C6H4Cl2CuN2 [P21/c]; r2SCAN+rVV10; average QTAIM atomic volume of Cu 10.6 Å^3; average QTAIM atomic volume of C 10.5 Å^3; average QTAIM atomic volume of N 18.4 Å^3; average QTAIM atomic volume of H 5.7 Å^3; average QTAIM atomic volume of Cl 27.4 Å^3
Al$_{3}$Au$_{5}$Sr [Cmcm, no. 63]; r2SCAN; average QTAIM atomic volume of Sr 20.4 Å^3; average QTAIM atomic volume of Au 27.6 Å^3; average QTAIM atomic volume of Al 7.9 Å^3